| Formula | Symmetry | System | Method | V/N [Å3/atom] |
|---|---|---|---|---|
| RuPt4 | I4/mmm | -0.75% equibiaxial strain in (001) | PBE | 15.1 |